Simulation summary

Calculations on CsPbICl2 in P4/mmm with HSE06 (remark: doubtful: it includes the strain energy of another functional's geometry) yield a ΔH_mix relative to CsPbCl3 (Pm-3m) and CsPbI3 (Pm-3m) of 9.303 meV/atom.